Computed values

r²SCAN+rVV10 run on monoclinic Au2Ba2Bi3 (C2/m, monoclinic) finished: CIELAB lightness = 78, CIELAB a* (+ red, − green) = 0.00, CIELAB yellow-blue coordinate b* = 4, chroma in the CIE L*a*b* colour space = 4
r2SCAN run on orthorhombic F5Na2Zn (Immm, orthorhombic) finished: CIELAB lightness = 24, CIELAB a* (+ red, − green) = 22, CIELAB yellow-blue coordinate b* = -22, chroma in the CIE L*a*b* colour space = 31
r2SCAN run on tetragonal CdPPd5 (P4/mmm, tetragonal) finished: CIELAB lightness = 81, CIELAB a* (+ red, − green) = -1, CIELAB yellow-blue coordinate b* = 1, chroma in the CIE L*a*b* colour space = 1
r2SCAN run on hexagonal Ag2Pd3Y3 (P63/mcm, hexagonal) finished: CIELAB lightness = 79, CIELAB a* (+ red, − green) = 2, CIELAB yellow-blue coordinate b* = 24, chroma in the CIE L*a*b* colour space = 25
r2SCAN run on tetragonal InNbZr2 (P4/mmm, tetragonal) finished: CIELAB lightness = 80, CIELAB a* (+ red, − green) = 1, CIELAB yellow-blue coordinate b* = 1, chroma in the CIE L*a*b* colour space = 2
r2SCAN run on monoclinic Ag2CuLa8 (C2/m, monoclinic) finished: CIELAB lightness = 86, CIELAB a* (+ red, − green) = -1, CIELAB yellow-blue coordinate b* = 5, chroma in the CIE L*a*b* colour space = 5
r2SCAN run on tetragonal GaNbSb (P4/nmm, tetragonal) finished: CIELAB lightness = 70, CIELAB a* (+ red, − green) = -1, CIELAB yellow-blue coordinate b* = -7, chroma in the CIE L*a*b* colour space = 7
r2SCAN run on rhombohedral CuMg4Zn2 (R-3m, rhombohedral) finished: CIELAB lightness = 91, CIELAB a* (+ red, − green) = -3, CIELAB yellow-blue coordinate b* = 0.00, chroma in the CIE L*a*b* colour space = 3
r2SCAN run on trigonal AgCuSc2Sn2 (P3m1, trigonal) finished: CIELAB lightness = 78, CIELAB a* (+ red, − green) = 3, CIELAB yellow-blue coordinate b* = 5, chroma in the CIE L*a*b* colour space = 6
r2SCAN run on tetragonal CrRuTaTi (P4mm, tetragonal) finished: CIELAB lightness = 79, CIELAB a* (+ red, − green) = -1, CIELAB yellow-blue coordinate b* = -3, chroma in the CIE L*a*b* colour space = 3
r2SCAN run on monoclinic AlAu6Zn5 (C2/m, monoclinic) finished: CIELAB lightness = 87, CIELAB a* (+ red, − green) = 0.00, CIELAB yellow-blue coordinate b* = -2, chroma in the CIE L*a*b* colour space = 2
r2SCAN run on LaMgAuGe2 (I-4m2) finished: CIELAB lightness = 76, CIELAB a* (+ red, − green) = -2, CIELAB yellow-blue coordinate b* = -1, chroma in the CIE L*a*b* colour space = 2
r2SCAN run on tetragonal GeHf2Nb (P4/mmm, tetragonal) finished: CIELAB lightness = 76, CIELAB a* (+ red, − green) = 2, CIELAB yellow-blue coordinate b* = -1, chroma in the CIE L*a*b* colour space = 2
r²SCAN+rVV10 run on monoclinic ScTe4Zr (P2/m, monoclinic) finished: CIELAB lightness = 69, CIELAB a* (+ red, − green) = 1, CIELAB yellow-blue coordinate b* = 13, chroma in the CIE L*a*b* colour space = 13
r2SCAN run on hexagonal AuC2SnZr4 (P-6m2, hexagonal) finished: CIELAB lightness = 75, CIELAB a* (+ red, − green) = -4, CIELAB yellow-blue coordinate b* = 3, chroma in the CIE L*a*b* colour space = 5
r2SCAN run on hexagonal GaHf5Sb3 (P63/mcm, hexagonal) finished: CIELAB lightness = 79, CIELAB a* (+ red, − green) = -1, CIELAB yellow-blue coordinate b* = 8, chroma in the CIE L*a*b* colour space = 8
r2SCAN run on tetragonal MgMoZr (P4/nmm, tetragonal) finished: CIELAB lightness = 80, CIELAB a* (+ red, − green) = -1, CIELAB yellow-blue coordinate b* = -1, chroma in the CIE L*a*b* colour space = 2
r2SCAN run on tetragonal Ga2Ge2In (I4/mmm, tetragonal) finished: CIELAB lightness = 88, CIELAB a* (+ red, − green) = -1, CIELAB yellow-blue coordinate b* = -1, chroma in the CIE L*a*b* colour space = 1
r2SCAN run on tetragonal Al2CuPd3 (P4/mmm, tetragonal) finished: CIELAB lightness = 82, CIELAB a* (+ red, − green) = 1, CIELAB yellow-blue coordinate b* = 15, chroma in the CIE L*a*b* colour space = 15
r2SCAN run on cubic CuNbNiZn (F-43m, cubic) finished: CIELAB lightness = 77, CIELAB a* (+ red, − green) = 2, CIELAB yellow-blue coordinate b* = -1, chroma in the CIE L*a*b* colour space = 2
r2SCAN run on hexagonal Al3CuIr2Sc3 (P-62m, hexagonal) finished: CIELAB lightness = 79, CIELAB a* (+ red, − green) = 5, CIELAB yellow-blue coordinate b* = -1, chroma in the CIE L*a*b* colour space = 6
r2SCAN run on hexagonal AsC2Nb4S (P-6m2, hexagonal) finished: CIELAB lightness = 78, CIELAB a* (+ red, − green) = 2, CIELAB yellow-blue coordinate b* = 10, chroma in the CIE L*a*b* colour space = 10
r2SCAN run on cubic Be13La (Fm-3c, cubic) finished: CIELAB lightness = 73, CIELAB a* (+ red, − green) = 3, CIELAB yellow-blue coordinate b* = 0.00, chroma in the CIE L*a*b* colour space = 3
r2SCAN run on tetragonal BaIn2Pt2 (I4/mmm, tetragonal) finished: CIELAB lightness = 81, CIELAB a* (+ red, − green) = 3, CIELAB yellow-blue coordinate b* = 19, chroma in the CIE L*a*b* colour space = 19